Task: estimate the collision-limit rate theory on PW6B95-D3(BJ)//ωB97X-D3(BJ) result for the gas-phase ligand exchange ScCp2Cl + Zn(C2H5)2 → Sc(C2H5)Cp2 + Zn(C2H5)Cl (remark: not checked against measurements; no saddle was found, and the real rate may be far lower).
Answer: log10 of an upper bound on the rate constant in cm³ molecule⁻¹ s⁻¹ (100 °C, high-pressure limit) -18.5, log10 of an upper bound on the rate constant in cm³ molecule⁻¹ s⁻¹ (200 °C, high-pressure limit) -16.7, log10 of an upper bound on the rate constant in cm³ molecule⁻¹ s⁻¹ (300 °C, high-pressure limit) -15.5 and log10 of an upper bound on the rate constant in cm³ molecule⁻¹ s⁻¹ (400 °C, high-pressure limit) -14.7

Task: estimate the collision-limit rate theory on ωB97M-V//ωB97X-D3(BJ) result for the gas-phase ligand exchange SnCl2 + SiH3N(CH3)2 → Sn(N(CH3)2)Cl + SiH3Cl (remark: not checked against measurements; no saddle was found, and the real rate may be far lower).
Answer: log10 of an upper bound on the rate constant in cm³ molecule⁻¹ s⁻¹ (100 °C, high-pressure limit) -15.0, log10 of an upper bound on the rate constant in cm³ molecule⁻¹ s⁻¹ (200 °C, high-pressure limit) -14.0, log10 of an upper bound on the rate constant in cm³ molecule⁻¹ s⁻¹ (300 °C, high-pressure limit) -13.3 and log10 of an upper bound on the rate constant in cm³ molecule⁻¹ s⁻¹ (400 °C, high-pressure limit) -12.8

Task: estimate the collision-limit rate theory on r2SCAN-D4//ωB97X-D3(BJ) result for gas-phase ligand exchange between WOF4 and AlI3 to form WOF3I and AlFI2 (remark: not checked against measurements; no saddle was found, and the real rate may be far lower).
Answer: log10 of an upper bound on the rate constant in cm³ molecule⁻¹ s⁻¹ (100 °C, high-pressure limit) -9.9, log10 of an upper bound on the rate constant in cm³ molecule⁻¹ s⁻¹ (200 °C, high-pressure limit) -9.8, log10 of an upper bound on the rate constant in cm³ molecule⁻¹ s⁻¹ (300 °C, high-pressure limit) -9.7 and log10 of an upper bound on the rate constant in cm³ molecule⁻¹ s⁻¹ (400 °C, high-pressure limit) -9.7

Task: estimate the collision-limit rate theory on CCSD(T)//ωB97X-D3(BJ) result for gas-phase ligand exchange between TiHCl3 and BH3 to form TiH2Cl2 and BH2Cl (remark: not checked against measurements; no saddle was found, and the real rate may be far lower; the pair may be trapped as a complex).
Answer: log10 of an upper bound on the rate constant in cm³ molecule⁻¹ s⁻¹ (100 °C, high-pressure limit) -23.1, log10 of an upper bound on the rate constant in cm³ molecule⁻¹ s⁻¹ (200 °C, high-pressure limit) -19.9, log10 of an upper bound on the rate constant in cm³ molecule⁻¹ s⁻¹ (300 °C, high-pressure limit) -17.8 and log10 of an upper bound on the rate constant in cm³ molecule⁻¹ s⁻¹ (400 °C, high-pressure limit) -16.3

Task: estimate the collision-limit rate theory on CCSD(T)//ωB97X-D3(BJ) result for the gas-phase protolysis Al(NH2)Cl2 + NH3 → Al(NH2)2Cl + HCl (remark: the same calculation in ωB97M-V missed its lab check on rates; no saddle was found, and the real rate may be far lower; the pair may be trapped as a complex).
Answer: log10 of an upper bound on the rate constant in cm³ molecule⁻¹ s⁻¹ (100 °C, high-pressure limit) -18.5, log10 of an upper bound on the rate constant in cm³ molecule⁻¹ s⁻¹ (200 °C, high-pressure limit) -16.5, log10 of an upper bound on the rate constant in cm³ molecule⁻¹ s⁻¹ (300 °C, high-pressure limit) -15.2 and log10 of an upper bound on the rate constant in cm³ molecule⁻¹ s⁻¹ (400 °C, high-pressure limit) -14.2

Q: What does collision-limit rate theory on r2SCAN-D4//ωB97X-D3(BJ) give for the gas-phase ligand exchange WH3(O)Cl + AlH3 → WH4(O) + AlH2Cl (remark: not checked against measurements; no saddle was found, and the real rate may be far lower; the pair may be trapped as a complex)?
A: The log10 of an upper bound on the rate constant in cm³ molecule⁻¹ s⁻¹ (100 °C, high-pressure limit) is -13.5, the log10 of an upper bound on the rate constant in cm³ molecule⁻¹ s⁻¹ (200 °C, high-pressure limit) is -12.4, the log10 of an upper bound on the rate constant in cm³ molecule⁻¹ s⁻¹ (300 °C, high-pressure limit) is -11.7 and the log10 of an upper bound on the rate constant in cm³ molecule⁻¹ s⁻¹ (400 °C, high-pressure limit) is -11.2.

Q: What does collision theory for hard spheres 5 Å across give for the gas-phase abstraction Nb(CH3)3Cl2 + SiCl3 → Nb(CH3)3Cl + SiCl4 (remark: not checked against measurements; no saddle was found, and the real rate may be far lower)?
A: The log10 of an upper bound on the rate constant in cm³ molecule⁻¹ s⁻¹ (100 °C, high-pressure limit) is -9.6, the log10 of an upper bound on the rate constant in cm³ molecule⁻¹ s⁻¹ (200 °C, high-pressure limit) is -9.6, the log10 of an upper bound on the rate constant in cm³ molecule⁻¹ s⁻¹ (300 °C, high-pressure limit) is -9.5 and the log10 of an upper bound on the rate constant in cm³ molecule⁻¹ s⁻¹ (400 °C, high-pressure limit) is -9.5.

Q: What does collision-limit rate theory on r2SCAN-D4//ωB97X-D3(BJ) give for the gas-phase ligand exchange Ta(CH3)2I3 + Al(CH3)3 → Ta(CH3)3I2 + Al(CH3)2I (remark: not checked against measurements; no saddle was found, and the real rate may be far lower; one step's saddle wasn't found in DFT)?
A: The log10 of an upper bound on the rate constant in cm³ molecule⁻¹ s⁻¹ (100 °C, high-pressure limit) is -9.6, the log10 of an upper bound on the rate constant in cm³ molecule⁻¹ s⁻¹ (200 °C, high-pressure limit) is -9.5, the log10 of an upper bound on the rate constant in cm³ molecule⁻¹ s⁻¹ (300 °C, high-pressure limit) is -9.5 and the log10 of an upper bound on the rate constant in cm³ molecule⁻¹ s⁻¹ (400 °C, high-pressure limit) is -9.4.

Task: estimate the collision theory for hard spheres 5 Å across result for the gas-phase reaction Hf(CH3O)(MeCp)2(CH3) + Si(O)(OSiH3)2 → Hf(OSi(OCH3)(OSiH3)2)(MeCp)2(CH3) (second reactant: a molecular model of a silanone, which is an Si=O; surface modeled: silica) (remark: not checked against measurements; no saddle was found, and the real rate may be far lower).
Answer: log10 of an upper bound on the rate constant in cm³ molecule⁻¹ s⁻¹ (100 °C, high-pressure limit) -9.7, log10 of an upper bound on the rate constant in cm³ molecule⁻¹ s⁻¹ (200 °C, high-pressure limit) -9.6, log10 of an upper bound on the rate constant in cm³ molecule⁻¹ s⁻¹ (300 °C, high-pressure limit) -9.6 and log10 of an upper bound on the rate constant in cm³ molecule⁻¹ s⁻¹ (400 °C, high-pressure limit) -9.5

Q: What does collision theory for hard spheres 5 Å across give for the gas-phase ligand exchange Sb(N(CH3)2)3 + AlCl3 → Sb(N(CH3)2)2Cl + Al(N(CH3)2)Cl2 (remark: not checked against measurements; no saddle was found, and the real rate may be far lower; the pair may be trapped as a complex)?
A: The log10 of an upper bound on the rate constant in cm³ molecule⁻¹ s⁻¹ (100 °C, high-pressure limit) is -9.6, the log10 of an upper bound on the rate constant in cm³ molecule⁻¹ s⁻¹ (200 °C, high-pressure limit) is -9.6, the log10 of an upper bound on the rate constant in cm³ molecule⁻¹ s⁻¹ (300 °C, high-pressure limit) is -9.5 and the log10 of an upper bound on the rate constant in cm³ molecule⁻¹ s⁻¹ (400 °C, high-pressure limit) is -9.5.

Q: What does collision-limit rate theory on PBE0-D3(BJ)//ωB97X-D3(BJ) give for gas-phase ligand exchange between HfH3F and AlH3 to form HfH4 and AlH2F (remark: not checked against measurements; no saddle was found, and the real rate may be far lower; the pair may be trapped as a complex)?
A: The log10 of an upper bound on the rate constant in cm³ molecule⁻¹ s⁻¹ (100 °C, high-pressure limit) is -19.0, the log10 of an upper bound on the rate constant in cm³ molecule⁻¹ s⁻¹ (200 °C, high-pressure limit) is -16.9, the log10 of an upper bound on the rate constant in cm³ molecule⁻¹ s⁻¹ (300 °C, high-pressure limit) is -15.6 and the log10 of an upper bound on the rate constant in cm³ molecule⁻¹ s⁻¹ (400 °C, high-pressure limit) is -14.6.

Task: estimate the collision-limit rate theory on r2SCAN-D4//ωB97X-D3(BJ) result for gas-phase ligand exchange between TaF5 and Ga(CH3)3 to form Ta(CH3)F4 and Ga(CH3)2F (remark: not checked against measurements; no saddle was found, and the real rate may be far lower).
Answer: log10 of an upper bound on the rate constant in cm³ molecule⁻¹ s⁻¹ (100 °C, high-pressure limit) -13.6, log10 of an upper bound on the rate constant in cm³ molecule⁻¹ s⁻¹ (200 °C, high-pressure limit) -12.5, log10 of an upper bound on the rate constant in cm³ molecule⁻¹ s⁻¹ (300 °C, high-pressure limit) -11.7 and log10 of an upper bound on the rate constant in cm³ molecule⁻¹ s⁻¹ (400 °C, high-pressure limit) -11.2